First-principles data

At the HSE06 level, TaTiSi (tantalum titanium silicide) [P4/nmm] shows a minimum optical phonon frequency ω_min at the Γ point (imaginary modes negative) of 137.8 1/cm. At the r2SCAN+rVV10 level, SnGeSTe [Pm] (-3% uniaxial strain along [010]) shows a unit cell dimension a of 4.808 Å, a lattice parameter b of 3.904 Å, a c lattice constant of 11.26 Å, a ρ of 5.517 g/cc, an average nearest-neighbor distance ⟨d_NN⟩ of 2.625 Å and a minimum distance from Te to its nearest neighbors of 2.718 Å. According to r2SCAN, CrTa4VB6 [P2/m] has a mean atomic volume of 11.1 Å³ per atom. According to HSE06+BSE, zinc metasilicate [Pnma] has a reflectivity at 589 nm of 9.867 % and a n at 589 nm of 1.916. In experiments on ZnSiO3 (amorphous), the refractive index is 1.65 (at 589 nm). According to PBEsol, InCrBF6 [P1] (spins parallel) has a net spin moment of 0.44 μB per atom. According to HSE06, silica [P6322] (-1% uniaxial strain along [1-100]) has an electron effective mass of 0.57 m_0. In experiments on SiO2 (amorphous), the electron mass is 0.5 m_e (film, tunnelling effective mass, thermally grown thin oxide, Fowler-Nordheim tunnelling). According to PBEsol, MgVF6 (magnesium vanadium fluoride) [R-3] has a formation energy per atom of -3.12 eV atom⁻¹. At the SCAN level, BaPbTe2 (barium lead telluride) [P4/mmm] shows a computed minimum direct band gap of 1.399 eV. At the r2SCAN level, SnC6Si [Amm2] shows a mean atomic volume of 17.0 Å³ per atom. At the vdW-DF2 level, NiCu5 intermetallic [Cmmm] (at 2.5 GPa) shows a mean atomic volume of 12.6 Å³ per atom. At the OFR2 level, WCo3Ni4 intermetallic [I4/mmm] shows a net spin moment of 0.61 μB per atom. According to r2SCAN+D3(BJ), TaMoReSe6 [Cm] has a m_h* (harmonic average over directions) of 1.155 m_0.